DFT results

- Al-substituted N site in an a-HfO2 layer stack contacted by TiN(001) electrodes, 2.6 Å from the electrode surface plane at interface 1, coordinated by 5 Ti, 8.6×10¹³ cm⁻²: LAK (remark: one site in one model; the defect moves or rebonds away from this site) net Bader charge of the Al atom 2.50 e
- reduced-density amorphous InGaZnO4 (ρ = 5.24 g cm⁻³), O atom (bonded to 2 Ga and 2 Zn; 3.66 Å from the defect) at an O vacancy holding two H (charge +2; as one H on metal and a hydroxyl; the missing O was bonded to 2 In and 2 Zn; nearest metals In at 2.0 Å, In at 2.2 Å, Zn at 2.2 Å, Zn at 2.3 Å and Ga at 3.4 Å): HSE06 on r2SCAN geometries (remark: such values missed their lab check; a learned potential made the glass) oxygen-17 quadrupolar coupling C_Q -3.33 MHz
- aluminum–gadolinium co-doped tetragonal ZrO2 (P42/nmc), on 3.12% and 3.12% of cation sites respectively, with 1.56% of O sites vacant as compensation, fully relaxed Zr30AlGdO63 supercell, one special quasi-random structure: r2SCAN+rVV10 mean Born charge of aluminum 3.21 e, mean Born charge of zirconium 5.39 e, mean Born charge of gadolinium 4.05 e, mean Born charge of oxygen -2.68 e
- one platinum atom on an unsupported, defect-free monolayer of 1T-PtSe2: r2SCAN+rVV10 (remark: this method missed its lab check) saddle-point energy for permeation relative to the free atom -1.89 eV, ΔETS for passing through the sheet (ref. bulk Pt) 4.22 eV
- wz-AlN:Zn,Si with 8.33% Zn and 8.33% Si as percentages of all cation sites, (0001) film, biaxial strain ε = +2%, one Al40Zn4Si4N48 quasirandom cell, lowest-lying unconstrained +P to −P path found, 48 f.u.: HSE06 on r2SCAN+rVV10 geometries computed bandgap (at the transition state) 4.19 eV
- *CH3C(O)O → *CH3CO + *O over Cu(111): harmonic transition-state theory on r2SCAN+rVV10//rev-vdW-DF2 (remark: the same calculation in rev-vdW-DF2 missed its lab check on barriers) decadic logarithm of the forward rate coefficient in s⁻¹ at 200 °C -6.2, decadic logarithm of the forward rate coefficient in s⁻¹ at 300 °C -3.0, decadic logarithm of the forward rate coefficient in s⁻¹ at 400 °C -0.7, log10(k_rev/s⁻¹) at 300 °C, per site at unit coverages 9.7
- first transition state in the aqueous cleavage of the Y-O bond of Y(OH)2(H2O)-OY(OH)2(H2O) (a cluster model of Y2O3) by H2O2 (keeping its O-O bond), 3 further explicit waters, etchant at 1 mol/L, a path on which the metal first binds the new group; at this point: Y-O forms: ωB97M-V/SMD//B3LYP-D4 WBI of the Y–O bond to the leaving group 0.42, IAO charge on the central Y atom 1.43 e, IAO atomic charge on the departing O atom -0.83 e, Wiberg bond index (WBI) for the incipient Y–O bond 0.11
- H2PO4⁻ attack on a Si(OSiH3)3-OH cluster representing SiO2 with Si–O bond rupture in aqueous medium, 3 additional explicit water molecules, 1 M etchant, associative mechanism: r2SCAN-D4/SMD//B3LYP-D4 (remark: this method missed its lab check) G(reactant complex) − G(separated reactants) at 25 °C 7.1 kJ/mol, first transition-state free energy referenced to the reactants at infinite separation (silicon–oxygen bond formation, 25 °C) 46.6 kJ/mol, Gibbs free energy of the intermediate (adduct) relative to the separated reactants at 25 °C 32.3 kJ/mol, G(TS2) − G(separated reactants) for Si–O bond breaking with H transfer at 25 °C 43.0 kJ/mol, relative free energy of the product complex (PC) at 25 °C, with the sum of the isolated reactants set to zero 9.6 kJ/mol
- initially bare monoclinic ZrO2(-111), after replacing 3.0 O per nm² by 2 F each, 1.33 nm² cell: rev-vdW-DF2//r2SCAN+rVV10 E_vac(modified) − E_vac(unmodified), each relative to the potential deep in the slab 0.54 eV
- vapor-phase ligand metathesis of TiF4 with SiH(CH3)3 giving TiHF3 and SiF(CH3)3: ωB97M-V//ωB97X-D3(BJ) κ_Eck at 100 °C for the highest-lying TS 1, κ_Eck at 200 °C for the highest-lying TS 1, κ_Eck at 300 °C for the highest-lying TS 1, κ_Eck at 400 °C for the highest-lying TS 1
- an isolated pair of neutral Zr atoms, lowest electronic state found, relative to the separate atoms: scalar-relativistic MP2 (remark: not checked against measurements; far from CCSD(T), as second order isn't enough) interaction energy at a separation of 1.5 Å 15.68 eV, interaction energy at a separation of 1.6 Å 7.420 eV, interaction energy at a separation of 1.8 Å -0.884 eV, interaction energy at a separation of 2 Å -3.944 eV, interaction energy at a separation of 2.2 Å -4.954 eV
- Σ5 (110)/(7-10)[001] asymmetric tilt grain boundary in bcc Ta: r2SCAN + Landauer transport (remark: this method missed its lab check; may depend on the cell's size) specific resistance 0.831 fΩ m², average probability that an electron coming from the (110) grain is reflected 58.4 %, average probability that an electron coming from the (7-10) grain is reflected 59.9 %, Landauer G/A 0.7118 ×10¹⁵ S/m²